In-Ga-Zn oxide (amorphous, 2:1:1 metal atomic ratio), Ga atom (bonded to 5 O; 3.84 Å from the defect) at an O vacancy with one H 2.6 Å away (charge -1; as H on metal; the missing O was bonded to 1 In, 1 Ga and 2 Zn; the metals nearest to the vacant site are Ga at 1.6 Å, In at 1.7 Å, Zn at 2.2 Å, Zn at 2.3 Å and Zn at 3.6 Å) by HSE06 on r²SCAN geometries (remark: such values missed their lab check; a learned potential made the glass; metals trap two of the electrons, and in HSE06 such forms are almost never as stable as charge +1; the sign means little, as η is near 1) → NQCC C_Q for Ga-71 12.5 MHz
amorphous Ga-Zn oxide (Ga:Zn = 2:1), Ga atom (bonded to 4 O; 3.46 Å from the defect) at an O vacancy holding one H (charge +1; as H on metal; the missing O was bonded to 3 Ga; nearest metals Ga at 1.8 Å, Ga at 1.9 Å, Ga at 2.9 Å, Ga at 3.5 Å and Zn at 3.5 Å) by r2SCAN (remark: such values missed their lab check; a learned potential made the glass; the sign means little, as η is near 1) → NQCC C_Q for Ga-71 8.0 MHz, quadrupole asymmetry parameter η 1
amorphous In-Ga-O with In:Ga = 1:5, Ga atom (bonded to 4 O; 2.85 Å from the defect) at interstitial H (charge -1; as H on metal; nearest metals Ga at 1.5 Å, Ga at 2.7 Å, Ga at 2.8 Å, Ga at 2.9 Å and Ga at 3.1 Å) by r2SCAN (remark: such values missed their lab check; a learned potential made the glass; usually not the lowest form at this charge) → NQCC C_Q for Ga-71 22.4 MHz, quadrupole asymmetry parameter η 0.62
amorphous Ga-Zn oxide (Ga:Zn = 1:1), Ga atom (bonded to 5 O; 2.96 Å from the defect) at interstitial H (charge -1; as a hydroxyl; nearest metals Zn at 2.2 Å, Zn at 2.5 Å, Ga at 2.7 Å, Ga at 2.8 Å and Ga at 3.0 Å) by LAK on r²SCAN geometries (remark: such values missed their lab check; a learned potential made the glass; metals trap two of the electrons) → NQCC C_Q for Ga-71 -19.7 MHz
amorphous-phase Ga2O3, Ga atom (bonded to 4 O and 1 H; to 4 O without the defect; 1.90 Å from the defect) at an O vacancy with one H 2.3 Å away (charge -1; as H on metal; the missing O was bonded to 3 Ga; the metals nearest to the vacant site are Ga at 1.0 Å, Ga at 1.7 Å, Ga at 3.0 Å, Ga at 3.5 Å and Ga at 3.6 Å) by r2SCAN (remark: such values missed their lab check; a learned potential made the glass; metals trap two of the electrons; includes a lasting rearrangement of the glass) → NQCC C_Q for Ga-71 -19.3 MHz, quadrupole asymmetry parameter η 0.49
In-Ga-Zn oxide (amorphous, 3:2:1 metal atomic ratio), Ga atom (bonded to 5 O; 3.94 Å from the defect) at interstitial H (charge -1; as H on metal; nearest metals In at 1.8 Å, Ga at 1.9 Å, Ga at 2.3 Å, In at 2.6 Å and Ga at 3.7 Å) by r2SCAN (remark: such values missed their lab check; a learned potential made the glass; usually not the lowest form at this charge; includes a lasting rearrangement of the glass; the sign means little, as η is near 1) → NQCC C_Q for Ga-71 -10.7 MHz, quadrupole asymmetry parameter η 0.97
amorphous Ga-Zn oxide (Ga:Zn = 5:1), Ga atom (bonded to 4 O at 1.83 to 1.89 Å), defect-free, quenched sample 7 by r2SCAN (remark: such values missed their lab check; a learned potential made the glass) → NQCC C_Q for Ga-71 -19.5 MHz, quadrupole asymmetry parameter η 0.84
amorphous Ga-Zn-O with Ga:Zn = 1:5, Ga atom (bonded to 5 O at 1.85 to 2.29 Å), pristine structure from quench run 6 by HSE06 on r²SCAN geometries (remark: such values missed their lab check; a learned potential made the glass) → NQCC C_Q for Ga-71 -14.0 MHz
amorphous Ga-Zn-O with Ga:Zn = 1:2, Ga atom (bonded to 4 O; 3.46 Å from the defect) at an O vacancy (charge 0; the missing O was bonded to 2 Ga and 2 Zn; nearest metals Ga at 1.5 Å, Zn at 1.5 Å, Ga at 1.9 Å, Zn at 2.9 Å and Ga at 3.5 Å) by r2SCAN (remark: such values missed their lab check; a learned potential made the glass) → NQCC C_Q for Ga-71 13.5 MHz, quadrupole asymmetry parameter η 0.68
amorphous In-Ga-Zn oxide (In:Ga:Zn = 2:3:1), Ga atom (bonded to 5 O; 2.76 Å from the defect) at an O vacancy holding two H (charge +2; as one H on metal and a hydroxyl; the missing O was bonded to 1 In and 2 Ga; nearest metals Ga at 1.9 Å, In at 1.9 Å, Ga at 3.1 Å, Ga at 3.2 Å and Ga at 3.6 Å) by LAK on r²SCAN geometries (remark: such values missed their lab check; a learned potential made the glass; includes a lasting rearrangement of the glass) → NQCC C_Q for Ga-71 -18.0 MHz
amorphous-phase InGaZnO4, Ga atom (neighbours O at 1.89, 1.91, 1.94 and 1.99 Å; H at 1.67 Å; nearest metal Ga at 2.88 Å; 1.67 Å from the defect) at interstitial H (charge -1; as H on metal; nearest metals Ga at 1.7 Å, Zn at 1.7 Å, Zn at 2.7 Å, Ga at 3.3 Å and Ga at 3.3 Å) by LAK on r²SCAN geometries (remark: such values missed their lab check; a learned potential made the glass; usually not the lowest form at this charge; includes a lasting rearrangement of the glass) → NQCC C_Q for Ga-71 17.8 MHz, quadrupole asymmetry parameter η 0.38
amorphous In-Ga oxide (In:Ga = 1:2), Ga atom (bonded to 4 O; 2.61 Å from the defect) at interstitial H (charge -1; as a hydroxyl; nearest metals Ga at 2.4 Å, Ga at 2.6 Å, In at 2.7 Å, Ga at 2.9 Å and In at 2.9 Å) by LAK on r²SCAN geometries (remark: such values missed their lab check; a learned potential made the glass; metals trap two of the electrons, and in HSE06 such forms are almost never as stable as charge +1; includes a lasting rearrangement of the glass) → NQCC C_Q for Ga-71 20.7 MHz
amorphous In-Ga-O with In:Ga = 2:1, Ga atom (bonded to 6 O at 1.90 to 2.03 Å), pristine structure from quench run 3 by HSE06 on r²SCAN geometries (remark: such values missed their lab check; a learned potential made the glass) → NQCC C_Q for Ga-71 -10.8 MHz
In-Ga-Zn oxide (amorphous, 2:1:3 metal atomic ratio), Ga atom (bonded to 4 O; 2.90 Å from the defect) at an O vacancy holding two H (charge 0; as two H on metals; the missing O was bonded to 2 In and 2 Zn; nearest metals In at 2.2 Å, In at 2.2 Å, Zn at 2.4 Å, Zn at 3.1 Å and Zn at 3.1 Å) by r2SCAN (remark: such values missed their lab check; a learned potential made the glass) → NQCC C_Q for Ga-71 19.2 MHz, quadrupole asymmetry parameter η 0.82
In-Ga-Zn oxide (amorphous, 1:2:1 metal atomic ratio), Ga atom (bonded to 4 O at 1.82 to 1.88 Å), pristine structure from quench run 6 by r2SCAN (remark: such values missed their lab check; a learned potential made the glass) → NQCC C_Q for Ga-71 14.1 MHz, quadrupole asymmetry parameter η 0.83
amorphous In-Ga-Zn oxide (In:Ga:Zn = 1:4:1), Ga atom (bonded to 4 O at 1.78 to 1.94 Å), defect-free, quenched sample 6 by r2SCAN (remark: such values missed their lab check; a learned potential made the glass) → NQCC C_Q for Ga-71 24.1 MHz, quadrupole asymmetry parameter η 0.43
In-Ga-Zn oxide (amorphous, 10:1:1 metal atomic ratio), Ga atom (bonded to 4 O at 1.80 to 1.90 Å), pristine structure from quench run 6 by r2SCAN (remark: such values missed their lab check; a learned potential made the glass; the sign means little, as η is near 1) → NQCC C_Q for Ga-71 11.8 MHz, quadrupole asymmetry parameter η 0.92
amorphous In-Ga-Zn oxide (In:Ga:Zn = 3:1:1), Ga atom (bonded to 5 O; 3.69 Å from the defect) at an O vacancy holding two H (charge 0; as two H on metals; the missing O was bonded to 4 In; nearest metals In at 2.1 Å, In at 2.2 Å, In at 2.4 Å, In at 2.6 Å and In at 3.8 Å) by LAK on r²SCAN geometries (remark: such values missed their lab check; a learned potential made the glass; the structure isn't a minimum in HSE06) → NQCC C_Q for Ga-71 11.1 MHz
In-Ga-Zn oxide (amorphous, 2:1:2 metal atomic ratio), Ga atom (bonded to 5 O; to 4 O without the defect; 2.55 Å from the defect) at interstitial H (charge -1; as a hydroxyl; nearest metals Ga at 2.3 Å, Ga at 2.5 Å, Ga at 2.6 Å, Zn at 2.6 Å and In at 2.6 Å) by r2SCAN (remark: such values missed their lab check; a learned potential made the glass; metals trap two of the electrons, and in HSE06 such forms are almost never as stable as charge +1; includes a lasting rearrangement of the glass) → NQCC C_Q for Ga-71 18.3 MHz, quadrupole asymmetry parameter η 0.76
amorphous In-Ga-O with In:Ga = 1:1, Ga atom (bonded to 5 O at 1.88 to 1.97 Å), pristine structure from quench run 7 by HSE06 on r²SCAN geometries (remark: such values missed their lab check; a learned potential made the glass) → NQCC C_Q for Ga-71 13.2 MHz